Crystal; Method; Areal energy density of the interface [J m⁻²]
K contact on F-terminated diamond (110); DFT (r2SCAN); -4.79